First-principles data

We ran ωB97M-V/SMD//B3LYP-D4 on TS1 (Ga(OH)2(H2O)-NHGa(OH)2(H2O) + HF, Ga–N cleavage, GaN cluster model, aq.) (3 further explicit waters, etchant at 1 mol/L, a path on which the metal first binds the new group; at this point: Ga-F forms) and found that its Wiberg bond order (WBO) of the gallium–nitrogen bond to the leaving group is 0.54, its charge of the central Ga in Knizia's intrinsic atomic orbital scheme is 1.34 e, its IAO charge on the leaving N is -0.95 e and its Ga-F Wiberg bond order (forming bond) is 0.16.